Relaxed structures from a DFT study of Al on La's site next to Ge on La's site in La2O3 (P-3m1)

They can include metastable forms, forms that only their symmetry keeps from distorting, and reference structures, such as a clean host or a free molecule. Many lattices were held, and may come from another functional. Learned potentials proposed many of the starting structures, and made any amorphous part.

A supercell with the defect (1 Al, 1 Ge, 46 La and 72 O atoms, net moment 1 μB), relaxed in HSE06:
120
Lattice="0 13.6321 0 11.8057 -6.816 0 0 -6.816 -12.254" pbc="T T T"
O 7.534 -6.965 -12.216
O 3.878 -6.889 -12.229
O 9.684 -2.957 -12.166
O 3.917 -0.003 -12.226
O 11.799 -0.039 -12.24
O 0.312 -0.313 -12.117
La 9.882 -7.953 -10.767
La 11.797 -4.589 -10.8
La 7.883 -4.506 -10.795
La 7.827 2.316 -10.765
La 5.873 -7.929 -10.741
La 3.931 -4.591 -10.731
La 0.038 -4.535 -10.735
La 1.994 -1.171 -10.704
La 5.926 -1.099 -10.716
La 9.83 -1.098 -10.732
La 3.912 2.256 -10.745
La 1.952 5.67 -10.732
O 9.831 -5.663 -10.161
O 7.865 -9.08 -10.101
O 1.965 -5.675 -10.083
O 5.909 -5.633 -10.06
O 4.045 -2.337 -10.103
O 1.952 1.156 -10.052
O 5.897 1.153 -10.087
O 9.827 1.263 -10.146
O 0.008 4.474 -10.103
O 3.894 4.497 -10.055
O 11.796 -9.144 -10.007
O 7.818 -2.267 -10.018
O 7.85 2.27 -8.355
O 9.867 -7.913 -8.342
O 0.015 -4.569 -8.276
O 3.931 -4.592 -8.3
O 11.791 -4.638 -8.253
O 7.889 -4.542 -8.29
O 1.982 -1.135 -8.262
O 9.823 -1.081 -8.31
O 1.984 5.687 -8.319
O 5.821 -7.898 -8.225
O 5.947 -1.069 -8.232
O 3.921 2.256 -8.247
La 9.813 -5.695 -7.667
La 5.914 -5.632 -7.652
La 7.896 -2.267 -7.651
La 11.795 -2.296 -7.67
La 9.827 1.187 -7.673
La 3.899 4.528 -7.651
La 7.865 4.571 -7.675
La 11.795 -9.113 -7.61
La 3.964 -2.298 -7.63
La 1.965 1.11 -7.642
La 5.915 1.186 -7.636
La 1.95 7.939 -7.595
O 2.257 -3.276 -6.157
O 9.563 3.582 -6.238
O 0.039 6.459 -6.173
O 7.934 -6.855 -6.091
O 5.915 -3.385 -6.11
O 9.847 -3.328 -6.113
O 5.969 3.375 -6.113
O 1.915 3.46 -6.066
O 11.793 -7.042 -5.988
O 3.959 -0.015 -6.012
O 8.08 0.165 -6.044
O 3.71 6.912 -5.963
La 9.807 -7.973 -4.665
La 9.935 -1.072 -4.704
La 7.957 2.332 -4.694
La 1.909 5.658 -4.654
La 3.857 -4.525 -4.603
La 7.873 -4.481 -4.574
La 1.978 -1.212 -4.61
La 5.902 -1.117 -4.591
La 3.969 2.233 -4.568
La 0.009 2.284 -4.561
La 5.902 5.684 -4.575
Ge 0.069 9.129 -4.581
O 9.826 -5.658 -3.969
O 10.352 1.441 -4.045
O 3.942 4.517 -3.973
O 5.895 7.983 -3.974
O 3.965 -2.274 -3.905
O 11.743 -2.29 -3.859
O 7.961 -2.185 -3.949
O 1.972 1.104 -3.949
O 6.013 1.188 -3.939
O 7.837 4.527 -3.895
O 1.484 8.236 -3.919
O 0.004 10.805 -3.935
O 2.007 5.749 -2.271
O 9.93 5.688 -2.289
O 1.866 -1.217 -2.204
O 5.888 -1.135 -2.222
O 9.871 -0.567 -2.219
Al 9.973 1.224 -2.241
O 8.371 2.035 -2.228
O 5.886 5.699 -2.169
O 3.818 9.017 -2.211
O 7.87 -4.473 -2.148
O 3.973 2.234 -2.143
O 0.008 2.259 -2.135
La 9.834 -5.687 -1.556
La 3.926 4.546 -1.552
La 3.917 -2.302 -1.515
La 7.94 -2.101 -1.539
La 1.97 1.077 -1.531
La 6.069 1.131 -1.535
O 11.359 2.02 -1.49
La 7.936 4.533 -1.492
La 0.012 4.62 -1.473
La 5.87 7.983 -1.543
La 11.705 4.428 -1.429
La 1.817 7.927 -1.433
O 6.141 3.309 -0.15
O 9.859 -3.129 -0.137
O 7.885 6.799 -0.051
O 1.968 3.449 -0.021
O 1.927 10.156 -0.035
O 5.793 10.2 -0.023
